DFT results

When the (110) facet of cubic AlBBe (space group F-43m, cubic) is calculated with DFT (r2SCAN), the WF is 4.42 eV.

We ran r²SCAN+U on monoclinic O5W2 (space group C2/c, monoclinic) and found that its formation energy from the elements is -2.07 eV atom⁻¹. In experiments on O5W2 (phase not stated), the formation enthalpy is -337.9 kcal/mol (298 K).

We ran r²SCAN, without spin-orbit coupling, averaged at 300 K on CaFe2O4-type CaGa2O4 and found that its direction-averaged hole mass is 4.51 m₀.

We ran anisotropic Eliashberg theory in r²SCAN on rhombohedral AlRh4Sc3 (space group R-3m, rhombohedral) and found that its anisotropic Eliashberg Tc (r2SCAN, with any spin-orbit correction) is 0.0 K.

We ran DFT (r2SCAN) on the (111) facet of orthorhombic CuNaSi (space group Pnma, orthorhombic) and found that its E_surf is 0.62 J/m^2.

We ran isotropic Eliashberg theory in r²SCAN on Ti4SiAs3 (space group P-6m2) (spin-orbit: if heavy) and found that its isotropic Eliashberg Tc (r2SCAN, SOC-corrected where applicable) is 0.0 K.

We ran r²SCAN+U on paramontroseite VO2 (space group Pnma) and found that its density ρ is 4.27 g/cm3 and its energy relative to competing phases is 55 meV/atom. As measured, VO2 (Pnma) has a density of 4 g/cm³ (paramontroseite, orthorhombic).

When the (331) facet of cubic InPd2Sn (space group Fm-3m, cubic) is calculated with DFT (r2SCAN), the E_surf is 0.71 J/m^2.

When cubic antiperovskite CuMn3N is calculated with DFT (r2SCAN) (remark: the magnetic order is undecided), the maximum local moment m_max is 3.18 Bohr magnetons, the magnetization is 2.04 T, the magnitude of the spin polarization at the Fermi level is 6 % and the energy by which FM order is favored over the best competing order is 2 meV per magnetic atom. In the lab, CuMn3N (tetragonal, P4/mmm) shows an ordered moment of 2.85 μB (for Mn, Mn I and II sites, approximate).

We ran DFT (r2SCAN) on orthorhombic C6Ca2Y (space group Immm, orthorhombic) and found that its formation energy from the elements is -0.21 eV atom⁻¹.

When triclinic O20SbV7 (space group P1, triclinic) is calculated with DFT (r2SCAN), the optical permittivity ε_opt is 5.56.

We ran r²SCAN+U on K2FeGeO4 (space group I-4) and found that its maximum local moment m_max is 3.36 Bohr magnetons, its magnetization is 0.00 T and its energy by which FM order is favored over the best competing order is -1 meV per magnetic atom.

When WH2 (space group P63mc) (spin-orbit: if heavy) is calculated with Eliashberg theory (on r²SCAN's linear response, with PBEsol's spin-orbit correction), the isotropic Eliashberg Tc (r2SCAN, SOC-corrected where applicable) is 2.0 K, the anisotropic Eliashberg Tc (r2SCAN, with any spin-orbit correction) is 1.9 K, the dimensionless e-ph coupling constant is 0.53, the ω_log is 18.7 meV, the Sommerfeld constant from r2SCAN with any spin-orbit coupling correction included is 2.46 mJ/(mol K²) and the clean-limit λL (r2SCAN, SOC-corrected where applicable) is 37 nm.

We ran hybrid DFT (HSE06) on CdInPS (space group R3m) and found that its calculated band-gap energy is 1.58 eV.

We ran hybrid DFT (HSE06) on triclinic Gd5O12Sc3 (space group P-1, triclinic) and found that its calculated band-gap energy is 5.94 eV.

When the (110) facet of monoclinic GeTe2Tl (space group P2_1/c, monoclinic) is calculated with DFT (r2SCAN), the VBM depth below vacuum is 4.54 eV.